Formula  System  Method  Shortest Cu-Ta distance [Å]  Deformation energy of the sheet [eV]
one Cu atom on substrate-free monolayer 1H-TaS₂ with an isolated O_S point defect in the top S sublayer  at the top of the penetration barrier  rev-vdW-DF2  2.48  2.88